vdW-DF-C09 run on CsCl-type ruthenium monosilicide (space group No. 221) finished: volume = 12.5 Å^3/atom
MACE-MPA-0 (machine-learned potential) run on TiSi2O6 (space group No. 5), ε_[010] = -1%, uniaxial finished: volume = 15.1 Å^3/atom
LDA run on InBNSb (space group No. 8), at p = 1.5 GPa finished: volume = 16.9 Å^3/atom
PBE+D3(BJ) run on ordered In0.5Ga0.5Sb (space group No. 156) finished: volume = 32.3 Å^3/atom